First-principles data

Crystal	Space group	Method	DOS near E<sub>F</sub> (about ±0.2 eV) [states/eV per atom]	Spin polarisation of the electronic states near the Fermi level [%]	Maximum local spin moment [Bohr magnetons]
Mn2CoPt2Cu3	Amm2	DFT (PBEsol)	0.654	9.65	3.416